DFT results

hybrid DFT (HSE06) run on c-Si, pair made of Zn on a lattice site and C on a lattice site (Zn_Si–C_Si), charge 0, spin 1, about C3v symmetry, nucleus: Si with 4 Si at 2.36 to 2.37 Å, 3.85 Å from the atom with the most spin, mean of 3 alike (remark: the isotropic part lacks core polarization) finished: eigenvalue of A(²⁹Si) closest to zero = -2.65 MHz, intermediate-magnitude principal value of the ²⁹Si hyperfine tensor = -2.73 MHz, largest-magnitude principal value of the ²⁹Si hyperfine tensor = -7.64 MHz
hybrid DFT (HSE06) run on 4H-SiC (space group P63mc), interstitial F next to interstitial F, 4H polytype, charge -1, spin 1/2, about Cs symmetry, nucleus: Si with 4 C at 1.89 Å, 3.04 Å from the atom with the most spin (remark: this charge is never the stable one; the isotropic part lacks core polarization) finished: eigenvalue of A(²⁹Si) closest to zero = -13.2 MHz, intermediate-magnitude principal value of the ²⁹Si hyperfine tensor = -13.4 MHz, largest-magnitude principal value of the ²⁹Si hyperfine tensor = -15.6 MHz